Simulation summary

[DFT-LDA] ordered W₀.₅Mo₀.₅Ge₂ in Cmmm, orthorhombic (remark: doubtful: it includes the strain energy of another functional's geometry): E_f = -0.14 eV/atom
[MACE-MPA-0 (machine-learned potential)] SrPbCdO₂Cl₂ in Cm, monoclinic, selenium substitutional on chlorine (SeCl) (next to 2 Cd and 2 Sr), 1/8 substitution: substitution energy E_sub = 1.85 eV
[PBEsol+SOC] Ce2Ni2Sn in Immm, (010) surface, 11.5 Å film: magnetization M = 0.20 μ_B/atom
[r2SCAN meta-GGA] AuSnSb₂ in I4̄2d, tetragonal: average DOS within approximately ±0.2 eV of the Fermi level = 0.492 states/eV per atom